We ran HSEsol+SOC on the (110) surface of HfZrMoIr (space group F-43m, #216) (6.9 Å thick layer) and found that its work function is 4.47 eV.
When As substituting for S (site 2 of 6) in Pb3Cd5S6Te2 (space group Cm) (1 in 12) is calculated with rev-vdW-DF2 (remark: doubtful: it includes the strain energy of another functional's geometry), the substitutional energy is 2.06 eV.
When the (11-20) surface of MnPtGe (space group P-6m2, #187) (6.4 Å thick layer) is calculated with r2SCAN, the magnetic moment per atom is 1.40 μB/atom.
We ran WC on CoNi$_2$Cu (space group I4/mmm, #139) and found that its density of states N(E) averaged over approximately E$_F$ ± 0.2 eV is 1.116 states/eV per atom, its average electron speed at the Fermi level is 2.581 10⁵ m/s, its spin polarization around the Fermi energy is -69.73 % and its maximum site-projected spin moment is 1.680 μ_B.
We ran rVV10 on a vanadium dopant on a Hf site in HfCl$_2$Br$_2$ (space group P2/c, #13) (on 1 of 6 sublattice sites) and found that its substitutional energy is 3.28 eV.
We ran HSE06 on the point defect $\mathrm{Mg_{Rh}}$ in Ti$_2$Rh (space group I4/mmm, #139) (on 1 of 9 sublattice sites) and found that its density of states N(E) averaged over approximately E$_F$ ± 0.4 eV is 0.417 states/eV per atom.
When KNaCdPbS$_4$ (space group C2, #5) is calculated with r2SCAN, the strong-absorption edge at α = 10 × 10⁴ cm⁻¹ is 2.226 eV, the reflectance (589 nm) is 24.45 %, the n(589 nm) is 2.943, the optical extinction coefficient at a wavelength of 589 nm is 0.185, the n(193 nm) is 2.016 and the optical extinction coefficient at a wavelength of 193 nm is 1.415.
When the (11-20) surface of CoNiCu$_3$ (space group R3m, #160) (6.2 Å thick layer) is calculated with HSE06, the calculated electronic band gap is 0.00 eV.